Simulation summary

Ba3MgTa2O9 [P-3m1], temperature: 300
functional: HSE06
largest principal value of the lattice thermal conductivity tensor at 300 K (HSE06, phonon BTE): 5.87 W m⁻¹ K⁻¹
average isotopically pure lattice thermal conductivity at 300 K (BTE, HSE06): 5.61 W m⁻¹ K⁻¹
4ph share of the total scattering rate of heat-carrying phonons at 300 K (HSE06 phonon BTE): 7.0 %
mean free path above which phonons carry half of the heat at 300 K (Boltzmann transport, HSE06): 23.9 nm
phonon thermal conductivity along a at 300 K from the BTE with HSE06 force constants: 5.87 W m⁻¹ K⁻¹
lattice thermal conductivity along the b axis at 300 K from the Boltzmann transport equation with HSE06: 5.87 W m⁻¹ K⁻¹

chalcopyrite CuGaTe2, temperature: 300
functional: HSE06
largest principal value of the lattice thermal conductivity tensor at 300 K (HSE06, phonon BTE): 10.20 W m⁻¹ K⁻¹
average isotopically pure lattice thermal conductivity at 300 K (BTE, HSE06): 10.07 W m⁻¹ K⁻¹
4ph share of the total scattering rate of heat-carrying phonons at 300 K (HSE06 phonon BTE): 15.4 %
mean free path above which phonons carry half of the heat at 300 K (Boltzmann transport, HSE06): 158.7 nm
phonon thermal conductivity along a at 300 K from the BTE with HSE06 force constants: 9.74 W m⁻¹ K⁻¹
lattice thermal conductivity along the b axis at 300 K from the Boltzmann transport equation with HSE06: 9.74 W m⁻¹ K⁻¹
observed: thermal conductivity 0.064 W/(cm K) (chalcopyrite)

CuTe3Y4 [R-3m], temperature: 300
functional: HSE06
remark: without scattering by electrons; metallic, and in good metals electrons carry most of the heat; the lattice part leaves out scattering by electrons, so may be too high
largest principal value of the lattice thermal conductivity tensor at 300 K (HSE06, phonon BTE): 5.37 W m⁻¹ K⁻¹
average isotopically pure lattice thermal conductivity at 300 K (BTE, HSE06): 5.24 W m⁻¹ K⁻¹
phonon thermal conductivity along a at 300 K from the BTE with HSE06 force constants: 5.12 W m⁻¹ K⁻¹
lattice thermal conductivity along the b axis at 300 K from the Boltzmann transport equation with HSE06: 5.12 W m⁻¹ K⁻¹
κL along c at 300 K (HSE06, phonon BTE): 5.37 W m⁻¹ K⁻¹

Ba4Bi2O [I4mm], temperature: 300
functional: HSE06
largest principal value of the lattice thermal conductivity tensor at 300 K (HSE06, phonon BTE): 1.46 W m⁻¹ K⁻¹
average isotopically pure lattice thermal conductivity at 300 K (BTE, HSE06): 1.20 W m⁻¹ K⁻¹
4ph share of the total scattering rate of heat-carrying phonons at 300 K (HSE06 phonon BTE): 14.1 %
mean free path above which phonons carry half of the heat at 300 K (Boltzmann transport, HSE06): 13.4 nm
phonon thermal conductivity along a at 300 K from the BTE with HSE06 force constants: 1.46 W m⁻¹ K⁻¹
lattice thermal conductivity along the b axis at 300 K from the Boltzmann transport equation with HSE06: 1.46 W m⁻¹ K⁻¹

CsLi6NbO6 [R-3m]
functional: HSE06
largest principal value of the lattice thermal conductivity tensor at 300 K (HSE06, phonon BTE): 5.16 W m⁻¹ K⁻¹

Cu6Fe2S12Sn3Zn [I-4], temperature: 300
functional: HSE06
remark: without scattering by spins, k-mesh untested
largest principal value of the lattice thermal conductivity tensor at 300 K (HSE06, phonon BTE): 7.19 W m⁻¹ K⁻¹
average isotopically pure lattice thermal conductivity at 300 K (BTE, HSE06): 7.00 W m⁻¹ K⁻¹
phonon thermal conductivity along a at 300 K from the BTE with HSE06 force constants: 7.19 W m⁻¹ K⁻¹
lattice thermal conductivity along the b axis at 300 K from the Boltzmann transport equation with HSE06: 7.19 W m⁻¹ K⁻¹
κL along c at 300 K (HSE06, phonon BTE): 6.48 W m⁻¹ K⁻¹

2H-AsGa
functional: HSE06
largest principal value of the lattice thermal conductivity tensor at 300 K (HSE06, phonon BTE): 38.52 W m⁻¹ K⁻¹

hafnon (HfO4Si)
functional: HSE06
largest principal value of the lattice thermal conductivity tensor at 300 K (HSE06, phonon BTE): 22.22 W m⁻¹ K⁻¹

olivine-type CaGaO4Y, temperature: 300
functional: HSE06
largest principal value of the lattice thermal conductivity tensor at 300 K (HSE06, phonon BTE): 10.71 W m⁻¹ K⁻¹
average isotopically pure lattice thermal conductivity at 300 K (BTE, HSE06): 9.25 W m⁻¹ K⁻¹
4ph share of the total scattering rate of heat-carrying phonons at 300 K (HSE06 phonon BTE): 3.1 %
mean free path above which phonons carry half of the heat at 300 K (Boltzmann transport, HSE06): 67.8 nm
phonon thermal conductivity along a at 300 K from the BTE with HSE06 force constants: 7.34 W m⁻¹ K⁻¹
lattice thermal conductivity along the b axis at 300 K from the Boltzmann transport equation with HSE06: 10.71 W m⁻¹ K⁻¹

InS [Pnnm], temperature: 300
functional: HSE06
largest principal value of the lattice thermal conductivity tensor at 300 K (HSE06, phonon BTE): 9.73 W m⁻¹ K⁻¹
average isotopically pure lattice thermal conductivity at 300 K (BTE, HSE06): 6.62 W m⁻¹ K⁻¹
4ph share of the total scattering rate of heat-carrying phonons at 300 K (HSE06 phonon BTE): 6.4 %
mean free path above which phonons carry half of the heat at 300 K (Boltzmann transport, HSE06): 102.4 nm
phonon thermal conductivity along a at 300 K from the BTE with HSE06 force constants: 2.83 W m⁻¹ K⁻¹
lattice thermal conductivity along the b axis at 300 K from the Boltzmann transport equation with HSE06: 7.26 W m⁻¹ K⁻¹

In2Si2O7 [C2/m], temperature: 300
functional: HSE06
largest principal value of the lattice thermal conductivity tensor at 300 K (HSE06, phonon BTE): 10.59 W m⁻¹ K⁻¹
average isotopically pure lattice thermal conductivity at 300 K (BTE, HSE06): 8.96 W m⁻¹ K⁻¹
4ph share of the total scattering rate of heat-carrying phonons at 300 K (HSE06 phonon BTE): 10.7 %
mean free path above which phonons carry half of the heat at 300 K (Boltzmann transport, HSE06): 50.9 nm
phonon thermal conductivity along a at 300 K from the BTE with HSE06 force constants: 8.30 W m⁻¹ K⁻¹
lattice thermal conductivity along the b axis at 300 K from the Boltzmann transport equation with HSE06: 7.95 W m⁻¹ K⁻¹

ilmenite-type GeO3Zn [R-3]
functional: HSE06
largest principal value of the lattice thermal conductivity tensor at 300 K (HSE06, phonon BTE): 10.21 W m⁻¹ K⁻¹

AlGaSb2 [P-4m2]
functional: HSE06
largest principal value of the lattice thermal conductivity tensor at 300 K (HSE06, phonon BTE): 47.57 W m⁻¹ K⁻¹

Cl2SSr2 [R-3m], temperature: 300
functional: HSE06+D3
largest principal value of the lattice thermal conductivity tensor at 300 K (HSE06, phonon BTE): 4.57 W m⁻¹ K⁻¹
average isotopically pure lattice thermal conductivity at 300 K (BTE, HSE06): 3.51 W m⁻¹ K⁻¹
4ph share of the total scattering rate of heat-carrying phonons at 300 K (HSE06 phonon BTE): 9.8 %
mean free path above which phonons carry half of the heat at 300 K (Boltzmann transport, HSE06): 26.6 nm
phonon thermal conductivity along a at 300 K from the BTE with HSE06 force constants: 4.57 W m⁻¹ K⁻¹
lattice thermal conductivity along the b axis at 300 K from the Boltzmann transport equation with HSE06: 4.57 W m⁻¹ K⁻¹

AsCdPSi [I2_12_12_1]
functional: HSE06
largest principal value of the lattice thermal conductivity tensor at 300 K (HSE06, phonon BTE): 9.84 W m⁻¹ K⁻¹
increase in lattice thermal conductivity on isotopic purification at 300 K (HSE06): 1.64 %

ScGaO3 [P63cm]
functional: HSE06
largest principal value of the lattice thermal conductivity tensor at 300 K (HSE06, phonon BTE): 12.09 W m⁻¹ K⁻¹

orthorhombic AlO3Y, temperature: 300
functional: HSE06
largest principal value of the lattice thermal conductivity tensor at 300 K (HSE06, phonon BTE): 11.96 W m⁻¹ K⁻¹
average isotopically pure lattice thermal conductivity at 300 K (BTE, HSE06): 10.99 W m⁻¹ K⁻¹
4ph share of the total scattering rate of heat-carrying phonons at 300 K (HSE06 phonon BTE): 3.4 %
mean free path above which phonons carry half of the heat at 300 K (Boltzmann transport, HSE06): 72.4 nm
phonon thermal conductivity along a at 300 K from the BTE with HSE06 force constants: 9.55 W m⁻¹ K⁻¹
lattice thermal conductivity along the b axis at 300 K from the Boltzmann transport equation with HSE06: 11.96 W m⁻¹ K⁻¹
observed: thermal conductivity 11 W/(m K) (orthorhombic, single crystal, 300 K, undoped)

Hf2MoO6 [P-1], temperature: 300
functional: HSE06
remark: without scattering by spins
largest principal value of the lattice thermal conductivity tensor at 300 K (HSE06, phonon BTE): 24.50 W m⁻¹ K⁻¹
average isotopically pure lattice thermal conductivity at 300 K (BTE, HSE06): 18.99 W m⁻¹ K⁻¹
phonon thermal conductivity along a at 300 K from the BTE with HSE06 force constants: 24.47 W m⁻¹ K⁻¹
lattice thermal conductivity along the b axis at 300 K from the Boltzmann transport equation with HSE06: 14.85 W m⁻¹ K⁻¹
κL along c at 300 K (HSE06, phonon BTE): 17.84 W m⁻¹ K⁻¹

Ca2HfO4 [Pbca], temperature: 300
functional: HSE06
largest principal value of the lattice thermal conductivity tensor at 300 K (HSE06, phonon BTE): 5.95 W m⁻¹ K⁻¹
average isotopically pure lattice thermal conductivity at 300 K (BTE, HSE06): 5.33 W m⁻¹ K⁻¹
4ph share of the total scattering rate of heat-carrying phonons at 300 K (HSE06 phonon BTE): 6.3 %
mean free path above which phonons carry half of the heat at 300 K (Boltzmann transport, HSE06): 36.7 nm
phonon thermal conductivity along a at 300 K from the BTE with HSE06 force constants: 5.95 W m⁻¹ K⁻¹
lattice thermal conductivity along the b axis at 300 K from the Boltzmann transport equation with HSE06: 5.06 W m⁻¹ K⁻¹

CdGe2MgP4 [I-4]
functional: HSE06
largest principal value of the lattice thermal conductivity tensor at 300 K (HSE06, phonon BTE): 14.79 W m⁻¹ K⁻¹

MgSSeZn [P3m1], temperature: 300
functional: HSE06
largest principal value of the lattice thermal conductivity tensor at 300 K (HSE06, phonon BTE): 12.87 W m⁻¹ K⁻¹
average isotopically pure lattice thermal conductivity at 300 K (BTE, HSE06): 13.06 W m⁻¹ K⁻¹
4ph share of the total scattering rate of heat-carrying phonons at 300 K (HSE06 phonon BTE): 14.0 %
mean free path above which phonons carry half of the heat at 300 K (Boltzmann transport, HSE06): 103.2 nm
phonon thermal conductivity along a at 300 K from the BTE with HSE06 force constants: 12.18 W m⁻¹ K⁻¹
lattice thermal conductivity along the b axis at 300 K from the Boltzmann transport equation with HSE06: 12.18 W m⁻¹ K⁻¹

Al2GaP3 [Cc]
functional: HSE06
largest principal value of the lattice thermal conductivity tensor at 300 K (HSE06, phonon BTE): 42.87 W m⁻¹ K⁻¹

α-AgGaO2
functional: HSE06
largest principal value of the lattice thermal conductivity tensor at 300 K (HSE06, phonon BTE): 28.34 W m⁻¹ K⁻¹

O6ScY3 [Ia-3], temperature: 300
functional: HSE06
largest principal value of the lattice thermal conductivity tensor at 300 K (HSE06, phonon BTE): 8.35 W m⁻¹ K⁻¹
average isotopically pure lattice thermal conductivity at 300 K (BTE, HSE06): 8.36 W m⁻¹ K⁻¹
4ph share of the total scattering rate of heat-carrying phonons at 300 K (HSE06 phonon BTE): 1.9 %
mean free path above which phonons carry half of the heat at 300 K (Boltzmann transport, HSE06): 67.6 nm
phonon thermal conductivity along a at 300 K from the BTE with HSE06 force constants: 8.35 W m⁻¹ K⁻¹
lattice thermal conductivity along the b axis at 300 K from the Boltzmann transport equation with HSE06: 8.35 W m⁻¹ K⁻¹